Calculated properties

| compound | space group | case | theory | remark | Q (V_W mechanism, equilibrium, W-rich, from the most stable site) [eV] | equilibrium activation energy Q for diffusion via W vacancies in the Si-rich limit, measured from its lowest-energy site [eV] |
|---|---|---|---|---|---|---|
| tetragonal tungsten silicide (WSi2) | I4/mmm | V impurity, chemical potentials bounded by the elemental phases or spontaneous vacancy formation, competing compounds not considered | r2SCAN | this method missed its lab check; may not be converged with the cell's size; this route is in doubt | 10.28 | 9.35 |